{"compound": "Al1 N1", "system": "sulfur–lithium defect pair (S_N–Li_Al), charge +2, spin 3/2, about C3v symmetry, nucleus: N with 4 Al at 1.85 to 1.90 Å, 2.95 Å from the atom with the most spin, mean of 6 alike", "method": "r2SCAN on HSE06 geometries", "remark": "the ground state is unsure", "e²Qq/h (¹⁴N) [MHz]": -0.07, "∫(ρ↑ − ρ↓) dV over the atom's Voronoi cell [electrons]": 0.022}